DFT results

At the PET-OMAD-S (machine-learned potential) level, GeMg4S2Se3 in Cm, monoclinic shows an isotropic aggregate VS of 3.276 km/s and a Debye temperature from elastic constants of 402.0 K.
According to PBEsol, C3Ir2NPt2Sr4 in Fmmm, orthorhombic has an isotropic aggregate VS of 2.360 km/s and a Debye temperature from elastic constants of 294.0 K.
At the PBEsol level, Fe3Ta2V in R-3m, rhombohedral shows an isotropic aggregate VS of 2.803 km/s and a Debye temperature from elastic constants of 398.4 K.
According to PBEsol, AuBaNaSe2 in P2/c, monoclinic has an isotropic aggregate VS of 1.438 km/s and a Debye temperature from elastic constants of 156.2 K.
At the PBEsol level, Au2Si5Sr2Zn in Amm2, orthorhombic shows an isotropic aggregate VS of 2.320 km/s and a Debye temperature from elastic constants of 288.3 K.
According to SevenNet-l3i5 (machine-learned potential), AlB4Fe4Ga in C2/m, monoclinic has an isotropic aggregate VS of 3.383 km/s and a Debye temperature from elastic constants of 534.1 K.
According to PBEsol, Ca6SeS5 in C2/m has an isotropic aggregate VS of 3.737 km/s and a Debye temperature from elastic constants of 434.0 K.
According to PET-MAD-S 1.6+D3(BJ) (machine-learned potential), Cs2Rb2TeHI in Imm2 has an isotropic aggregate VS of 1.248 km/s and a Debye temperature from elastic constants of 118.4 K.
At the PBEsol level, Ag6AuCu2Sn3 in C2/m, monoclinic shows an isotropic aggregate VS of 1.604 km/s and a Debye temperature from elastic constants of 208.5 K.
According to HSE06, Al5O3P3 in Pmm2, orthorhombic has an isotropic aggregate VS of 4.157 km/s and a Debye temperature from elastic constants of 529.2 K.
At the PBEsol level, Al3In2P5 in I-4m2, tetragonal shows an isotropic aggregate VS of 3.369 km/s and a Debye temperature from elastic constants of 397.3 K.
At the PBEsol+D3(BJ)-ATM level, CdS3SeZn3 in Pmm2, orthorhombic shows an isotropic aggregate VS of 2.374 km/s and a Debye temperature from elastic constants of 288.8 K.
According to PBEsol, BeZn4S4Se in Imm2 has an isotropic aggregate VS of 2.949 km/s and a Debye temperature from elastic constants of 369.1 K.
According to r2SCAN, N3Sc2Y in P21/m, monoclinic has an isotropic aggregate VS of 5.474 km/s and a Debye temperature from elastic constants of 774.0 K.
According to PBEsol, InGaAlSb3 in Cc has an isotropic aggregate VS of 2.259 km/s, a Debye temperature from elastic constants of 239.3 K and a harmonic average of the effective mass of holes over crystal directions of 0.057 m0.
According to SevenNet-0 (machine-learned potential), Ga4GeNi4Si in C2/m, monoclinic has an isotropic aggregate VS of 2.034 km/s and a Debye temperature from elastic constants of 285.7 K.
At the PBEsol+U level, Mg2O4Zr in C2/m, monoclinic shows an isotropic aggregate VS of 3.886 km/s and a Debye temperature from elastic constants of 549.5 K.
According to PBEsol, CdNi5 in P4/mmm, tetragonal has an isotropic aggregate VS of 2.605 km/s and a Debye temperature from elastic constants of 383.6 K.
At the r²SCAN+rVV10 level, CuCN2 in P21/c shows an isotropic aggregate VS of 2.857 km/s and a Debye temperature from elastic constants of 443.7 K.
At the MACE-MPA-0 (machine-learned potential) level, K2Rb2SSe in Pmn21, orthorhombic shows an isotropic aggregate VS of 1.790 km/s and a Debye temperature from elastic constants of 181.6 K.
According to LDA, Ba2CaSe4Sr in Cmmm, orthorhombic has an isotropic aggregate VS of 2.378 km/s and a Debye temperature from elastic constants of 251.5 K.
According to MACE-MPA-0 (machine-learned potential), Au2CuAgIn8 in I4/mmm has an isotropic aggregate VS of 1.391 km/s and a Debye temperature from elastic constants of 161.0 K.
According to r2SCAN, CuW2 in Fmmm, orthorhombic has an isotropic aggregate VS of 2.300 km/s and a Debye temperature from elastic constants of 314.6 K.
According to GFN1-xTB (tight binding), PbSi5C6 in C222 has an isotropic aggregate VS of 4.979 km/s and a Debye temperature from elastic constants of 717.4 K.